Pt₃Hf₅ in #193, neutral native hafnium interstitial (Hfᵢ), 32-site supercell
functional: HSE06
average DOS within approximately ±0.4 eV of the Fermi level: 0.623 states/eV per atom

Al₃CuRu₂ in #129, neutral aluminum-site vacancy (V_{Al}) (8-fold site), 24-site supercell
functional: PBEsol
average DOS within approximately ±0.4 eV of the Fermi level: 0.390 states/eV per atom

full-Heusler Co₂MnGe
functional: LDA
average DOS within approximately ±0.4 eV of the Fermi level: 0.524 states/eV per atom
degree of spin polarisation around EF: 29.45 %
highest spin magnetic moment among all atomic sites: 2.898 μ_B
observed: ordered moment 3.61 μB (for Mn, spin moment, neutron scattering)

GaIn₆N₂As₅ in #8, cadmium at the indium position (Cd_{In}) (site 2 of 6), 1 of 18 replaced
functional: r2SCAN+rVV10
average DOS within approximately ±0.4 eV of the Fermi level: 0.131 states/eV per atom

ScCo4Sb2 in P42/mnm
functional: PBEsol
average DOS within approximately ±0.4 eV of the Fermi level: 1.204 states/eV per atom
degree of spin polarisation around EF: -23.98 %
GH: 50.26 GPa
VRH Young's modulus: 135.0 GPa
elastic constant C11: 169.1 GPa
elastic constant C12: 128.1 GPa

Fr2VBr6 in Fm-3m, Fe substituting for V, 1 in 4
functional: r2SCAN
remark: doubtful: the average over energy may be far from the value at the Fermi level itself, and can even change the other way
average DOS within approximately ±0.4 eV of the Fermi level: 0.545 states/eV per atom

Cu₂Ca₃O₅ in #71
functional: HSE06
average DOS within approximately ±0.4 eV of the Fermi level: 0.149 states/eV per atom

Sn₂Zn₂Ba₃ in #12, neutral tin-site vacancy (V_{Sn}), 28-site supercell
functional: PBEsol
average DOS within approximately ±0.4 eV of the Fermi level: 0.701 states/eV per atom